Simulation summary

DFT (PBEsol) predicts that Ta substituting for Al in Pt2CuAl (P4/mmm) (1 in 8) has a substitution energy of 0.85 eV.
BEEF-vdW gives Lu substituting for Ba (8-fold site) in Ba3SiO5 (I4/mcm) (1 in 12) (remark: doubtful: it includes the strain energy of another functional's geometry) a substitution energy of 1.42 eV.